Computed values

Crystal, Space group, System, Functional, Result, experiment
Al3GaSb2As2, "Fmm2, No. 42", -, GGA-PBE, lattice parameter a 8.454 angstrom; b-axis lattice constant 8.464 angstrom; unit cell dimension c 11.98 angstrom; crystallographic density Dx 4.215 g/cm³; average nearest-neighbor distance ⟨dNN⟩ 2.558 angstrom; min. As–1NN distance 2.524 angstrom, -
PdSb, P63/mmc, started as wurtzite, GGA-PBE, formation enthalpy -0.17 eV atom⁻¹, -
pyrite-type PdS2, "Pa-3, No. 205", -, PET-MAD-S 1.6 (machine-learned potential), formation enthalpy -0.29 eV atom⁻¹, "PdS2 (Pbca): formation enthalpy = -78.211 kJ/mol, or -0.2702 eV/atom (298 K)"
Nb3V2N5, "Amm2, No. 38", -1% biaxial strain parallel to (100), GGA-PBEsol, density of states within about 0.2 eV of the Fermi energy 0.138 states/eV per atom; strain energy per atom 5.013 meV per atom; average in-plane stress (σxx + σyy)/2 (tensile > 0) -8.099 GPa, -